DFT results

r2SCAN+rVV10 gives hexagonal ordered BaCuSb₀.₅As₀.₅ (P6̄m2, hexagonal) an electron occupation of the 5p subshell per barium atom of 6.0, an occupied Ba 5p band center relative to the Fermi level of -13.95 eV, an electron occupation of the 3d subshell per copper atom of 9.8, an occupied Cu 3d band center relative to the Fermi level of -3.11 eV, an electron occupation of the 5s subshell per antimony atom of 1.7 and an occupied Sb 5s band center relative to the Fermi level of -9.51 eV.

r²SCAN gives Fe2RhCu (P4/mmm) an electron occupation of the 3d subshell per iron atom of 6.6, an occupied Fe 3d band center relative to the Fermi level of -3.00 eV, an electron occupation of the 4d subshell per rhodium atom of 8.5, an occupied Rh 4d band center relative to the Fermi level of -2.78 eV, an electron occupation of the 3d subshell per copper atom of 9.7 and an occupied Cu 3d band center relative to the Fermi level of -3.17 eV.

r²SCAN gives rhombohedral Sc₂InS (R3m, rhombohedral) an electron occupation of the 3p subshell per sulfur atom of 4.7 and an occupied S 3p band center relative to the Fermi level of -5.41 eV.

r2SCAN+U gives trigonal MnAs₂O₆ (P3̄1m, trigonal) an electron occupation of the 3d subshell per manganese atom of 5.1, a DOS-weighted average of E − E_VBM over occupied Mn 3d states of -1.90 eV, an electron occupation of the 4s subshell per arsenic atom of 0.7, a DOS-weighted average of E − E_VBM over occupied As 4s states of -10.53 eV, an electron occupation of the 4p subshell per arsenic atom of 1.2 and a DOS-weighted average of E − E_VBM over occupied As 4p states of -6.44 eV.

r2SCAN+rVV10 gives tetragonal AgScTe₂ (P4̄2₁m, tetragonal) an electron occupation of the 4d subshell per silver atom of 9.9, a DOS-weighted average of E − E_VBM over occupied Ag 4d states of -4.54 eV, an electron occupation of the 3d subshell per scandium atom of 1.7, a DOS-weighted average of E − E_VBM over occupied Sc 3d states of -2.74 eV, an electron occupation of the 5s subshell per tellurium atom of 1.8 and a DOS-weighted average of E − E_VBM over occupied Te 5s states of -11.50 eV.

r²SCAN predicts that trigonal Sc₄Ni₂Cu₃ (P3̄m1, trigonal) has an electron occupation of the 3d subshell per scandium atom of 2.0, an occupied Sc 3d band center relative to the Fermi level of -2.00 eV, an electron occupation of the 3d subshell per nickel atom of 8.9, an occupied Ni 3d band center relative to the Fermi level of -2.04 eV, an electron occupation of the 3d subshell per copper atom of 9.7 and an occupied Cu 3d band center relative to the Fermi level of -3.25 eV.

r²SCAN predicts that monoclinic CaSnSiO₅ (C2/c, monoclinic) has an electron occupation of the 2p subshell per oxygen atom of 5.2 and a DOS-weighted average of E − E_VBM over occupied O 2p states of -2.22 eV.

r2SCAN+rVV10 gives triclinic C₁₆H₇CuN₉ (P1̄, triclinic) an electron occupation of the 3d subshell per copper atom of 9.2, a DOS-weighted average of E − E_VBM over occupied Cu 3d states of -2.91 eV, an electron occupation of the 2p subshell per carbon atom of 2.6, a DOS-weighted average of E − E_VBM over occupied C 2p states of -5.65 eV, an electron occupation of the 2p subshell per nitrogen atom of 3.6 and a DOS-weighted average of E − E_VBM over occupied N 2p states of -4.47 eV.

r²SCAN gives tetragonal Mg₂InSn₃ (P4/mmm, tetragonal) an electron occupation of the 5p subshell per tin atom of 3.0 and an occupied Sn 5p band center relative to the Fermi level of -3.02 eV.

r²SCAN gives rhombohedral SrNiPdZn (R3m, rhombohedral) an electron occupation of the 3d subshell per nickel atom of 9.1, an occupied Ni 3d band center relative to the Fermi level of -1.26 eV, an electron occupation of the 4d subshell per palladium atom of 9.6, an occupied Pd 4d band center relative to the Fermi level of -3.19 eV, an electron occupation of the 3d subshell per zinc atom of 10 and an occupied Zn 3d band center relative to the Fermi level of -7.19 eV.

r²SCAN predicts that LaScGeO5 (C2/c) has an electron occupation of the 5d subshell per lanthanum atom of 1.1, a DOS-weighted average of E − E_VBM over occupied La 5d states of -2.38 eV, an electron occupation of the 4f subshell per lanthanum atom of 0.2, a DOS-weighted average of E − E_VBM over occupied La 4f states of -1.31 eV, an electron occupation of the 3d subshell per scandium atom of 1.2 and a DOS-weighted average of E − E_VBM over occupied Sc 3d states of -2.14 eV.

r2SCAN+rVV10 predicts that monoclinic Cs₃Y₂BiSe₆ (C2/m, monoclinic) has an electron occupation of the 4p subshell per selenium atom of 4.9 and a DOS-weighted average of E − E_VBM over occupied Se 4p states of -1.41 eV.

r2SCAN+U predicts that ScVSbO6 (C2/c) has an electron occupation of the 5p subshell per antimony atom of 1.0, a DOS-weighted average of E − E_VBM over occupied Sb 5p states of -5.77 eV, an electron occupation of the 2p subshell per oxygen atom of 5.0 and a DOS-weighted average of E − E_VBM over occupied O 2p states of -3.54 eV.

r²SCAN gives tetragonal Au₄ZnBi (P4/mmm, tetragonal) an electron occupation of the 6p subshell per bismuth atom of 3.2 and an occupied Bi 6p band center relative to the Fermi level of -3.82 eV.

r2SCAN+rVV10 gives rhombohedral Ca₃EuBr₈ (R3̄m, rhombohedral) an electron occupation of the 5d subshell per europium atom of 1.2, an electron occupation of the 4f subshell per europium atom of 7.0, a DOS-weighted average of E − E_VBM over occupied Eu 4f states of -0.15 eV, an electron occupation of the 4p subshell per bromine atom of 5.6 and a DOS-weighted average of E − E_VBM over occupied Br 4p states of -4.73 eV.

r2SCAN+U gives triclinic Ca₃Co₂Te₂O₁₂ (P1, triclinic) an electron occupation of the 3d subshell per cobalt atom of 6.8, a DOS-weighted average of E − E_VBM over occupied Co 3d states of -4.64 eV, an electron occupation of the 5s subshell per tellurium atom of 0.7, a DOS-weighted average of E − E_VBM over occupied Te 5s states of -9.49 eV, an electron occupation of the 5p subshell per tellurium atom of 1.2 and a DOS-weighted average of E − E_VBM over occupied Te 5p states of -5.37 eV.

r2SCAN+rVV10 predicts that orthorhombic Ba(SCN)Cl·H₂O (Pnma, orthorhombic) has an electron occupation of the 2p subshell per nitrogen atom of 3.8, a DOS-weighted average of E − E_VBM over occupied N 2p states of -2.63 eV, an electron occupation of the 1s subshell per hydrogen atom of 0.4, a DOS-weighted average of E − E_VBM over occupied H 1s states of -6.81 eV, an electron occupation of the 3p subshell per sulfur atom of 4.4 and a DOS-weighted average of E − E_VBM over occupied S 3p states of -1.54 eV.

r²SCAN gives monoclinic Li₃Zn(CO₃)(PO₄) (P2₁, monoclinic) an electron occupation of the 2p subshell per oxygen atom of 5.1 and a DOS-weighted average of E − E_VBM over occupied O 2p states of -3.22 eV.

r²SCAN predicts that cubic Rb₂LiLuF₆ (Fm3̄m, cubic) has an electron occupation of the 4p subshell per rubidium atom of 5.9, a DOS-weighted average of E − E_VBM over occupied Rb 4p states of -7.54 eV, an electron occupation of the 5d subshell per lutetium atom of 1.1, a DOS-weighted average of E − E_VBM over occupied Lu 5d states of -2.41 eV, an electron occupation of the 4f subshell per lutetium atom of 14 and a DOS-weighted average of E − E_VBM over occupied Lu 4f states of -0.34 eV.

r2SCAN+U predicts that CuAm2(SO4)2(TeO3)2 (P-1) has an electron occupation of the 3d subshell per copper atom of 9.2, a DOS-weighted average of E − E_VBM over occupied Cu 3d states of -4.34 eV, an electron occupation of the 6d subshell per americium atom of 1.1, a DOS-weighted average of E − E_VBM over occupied Am 6d states of -5.13 eV, an electron occupation of the 5f subshell per americium atom of 6.2 and a DOS-weighted average of E − E_VBM over occupied Am 5f states of -0.59 eV.

r2SCAN+rVV10 gives monoclinic Rb₄AgAuP₂ (C2/m, monoclinic) an electron occupation of the 3p subshell per phosphorus atom of 4.5 and a DOS-weighted average of E − E_VBM over occupied P 3p states of -1.46 eV.

r²SCAN predicts that orthorhombic BaMg₄Cu (Pmma, orthorhombic) has an electron occupation of the 5p subshell per barium atom of 6.0, an occupied Ba 5p band center relative to the Fermi level of -13.99 eV, an electron occupation of the 3d subshell per copper atom of 9.9 and an occupied Cu 3d band center relative to the Fermi level of -3.13 eV.

r²SCAN gives tetragonal Mn₂FeZnN (P4/mmm, tetragonal) an electron occupation of the 3d subshell per manganese atom of 5.7, an occupied Mn 3d band center relative to the Fermi level of -3.07 eV, an electron occupation of the 3d subshell per iron atom of 6.7, an occupied Fe 3d band center relative to the Fermi level of -2.84 eV, an electron occupation of the 3d subshell per zinc atom of 10 and an occupied Zn 3d band center relative to the Fermi level of -7.63 eV.

r²SCAN predicts that monoclinic KRaBP₂O₈ (Cc, monoclinic) has an electron occupation of the 3p subshell per potassium atom of 6.0, a DOS-weighted average of E − E_VBM over occupied K 3p states of -10.86 eV, an electron occupation of the 2p subshell per boron atom of 1.1, a DOS-weighted average of E − E_VBM over occupied B 2p states of -6.71 eV, an electron occupation of the 3p subshell per phosphorus atom of 1.1 and a DOS-weighted average of E − E_VBM over occupied P 3p states of -4.84 eV.